MgO (Fm-3m), Al on Mg's site next to interstitial H, in its lowest form at each charge | DFT (r2SCAN) (remark: the pair may not be bound; not checked against measurements) | algebraically smallest eigenvalue of P_ij, the elastic dipole tensor, in the +2 charge state with E_F at the valence-band edge (positive if the crystal expands) -0.9 eV | middle principal elastic dipole moment at charge +2, Fermi level at VBM (sign convention: positive expands the crystal) 5.4 eV | highest elastic dipole principal value for the defect with charge +2, Fermi level at the top of the valence band (expansion positive) 5.4 eV
cubic diamond (C), silicon–vacancy defect pair (Si_C–V_C), ground-state configuration in each charge state | DD-r²SCAN | algebraically smallest eigenvalue of P_ij, the elastic dipole tensor, in the 0 charge state (positive if the crystal expands) -18.1 eV | second-largest principal component of the elastic dipole tensor for charge state 0 (positive if the defect expands the lattice) 23.9 eV | largest eigenvalue of the defect force-dipole tensor at charge 0 (positive when the defect expands the lattice) 23.9 eV
zinc-blende AlAs, vacancy–vacancy defect pair (V_Al–V_As), ground-state configuration in each charge state | hybrid DFT (HSE06) (remark: not checked against measurements) | algebraically smallest eigenvalue of P_ij, the elastic dipole tensor, in the 0 charge state (positive if the crystal expands) -3.1 eV | second-largest principal component of the elastic dipole tensor for charge state 0 (positive if the defect expands the lattice) 1.4 eV | largest eigenvalue of the defect force-dipole tensor at charge 0 (positive when the defect expands the lattice) 1.4 eV
β-Si₃N₄, phosphorus–vacancy defect pair (P_N–V_N), lowest-energy structure on the migration pathway | DFT (PBEsol) (remark: a rival form or path lies close; not checked against measurements) | algebraically smallest eigenvalue of P_ij, the elastic dipole tensor, in the +1 charge state with E_F at the valence-band edge (positive if the crystal expands) -2.5 eV | middle principal elastic dipole moment at charge +1, Fermi level at VBM (sign convention: positive expands the crystal) 14.0 eV | highest elastic dipole principal value for the defect with charge +1, Fermi level at the top of the valence band (expansion positive) 23.9 eV